Computed values

We ran r2SCAN on Zr2CoRu intermetallic (Fm-3m) and found that its density is 8.35 g/cm³, its energy above competing phases is 25 meV/atom, its cohesive energy is 6.09 eV/atom and its states at Fermi level is 0.41 per eV per atom.
We ran r2SCAN on Mg3Pt3Au2Be intermetallic (P-62m) and found that its density is 12.76 g/cm³, its cohesive energy is 4.37 eV/atom and its states at Fermi level is 0.256 per eV per atom.